{"compound": "TiNbMo5 (100) surface", "space_group": "Fmm2, No. 42", "system": "7.9 Å thick film", "method": "HSE06", "work function [eV]": 3.72}
{"compound": "Pb7SSe4Te2", "space_group": "C2/m", "system": "neutral Te vacancy, 42-atom cell", "method": "HSE06", "calculated widest gap near the Fermi level [eV]": 0.547, "calculated gap between filled and empty levels [eV]": 0.547}
{"compound": "ZrPtIn5", "space_group": "P4/mmm, No. 123", "system": "Al(In) center (11-fold site), 1/20 substitution", "method": "HSE06", "substitution energy [eV]": -0.30}
{"compound": "Sr5Pt2Sn", "space_group": "I4/mcm", "system": "Ca substituting for Sr (3-fold site), 10% Ca", "method": "PBEsol", "density of states within about 0.4 eV of the Fermi level [states/eV per atom]": 0.539}
{"compound": "Au3Ag2In2 (001) surface", "space_group": "P-1, No. 2", "system": "19.8 Å thick film", "method": "MS-B86bl", "work function [eV]": 3.86}
{"compound": "Ge2Si5C", "space_group": "Amm2, No. 38", "system": "B(C) center, 1/4 substitution", "method": "PBEsol", "lattice constant a [Å]": 3.647, "lattice constant b [Å]": 7.499, "lattice constant c [Å]": 10.59, "mean distance from the doped site to its 4 nearest neighbours [Å]": 2.149, "change in volume per atom [%]": 0.438}
{"compound": "Co3GaC", "space_group": "Pm-3m, No. 221", "system": "Ge(Ga) center, 1/7 substitution", "method": "PET-MAD-S 1.6 (machine-learned potential)", "substitution energy [eV]": 0.76}
{"compound": "Ba8Pt3Pd2 (110) surface", "space_group": "C2/m, No. 12", "system": "7.6 Å thick film", "method": "BEEF-vdW", "remark": "doubtful: the differences between the cells may be largely numerical noise or rounding", "work function [eV]": 2.54}